PBEsol on r²SCAN+rVV10 geometries gives an unsupported 3-cation-layer HfO2 (011) slab cleaved from the antipolar Pbca phase (10.0 x 5.2 x 5.0 Å reference cell for hkl, uncovered surfaces) (remark: not checked against measurements) a bulk energy of the parent phase with respect to monoclinic P21/c bulk of 42.3 meV per cation. r²SCAN+rVV10 predicts that a free-standing (110) film of 4 cation layers cut from tetragonal (P42/nmc) Hf0.5Zr0.5O2 (indexed on a 3.6 × 3.6 × 5.2 Å cell, Hf and Zr in alternate planes, in-plane lattice relaxed, with areas as cut, bare, held to its symmetry) (remark: not checked against measurements) has a bulk energy of the parent phase with respect to monoclinic P21/c bulk of 94.9 meV per cation.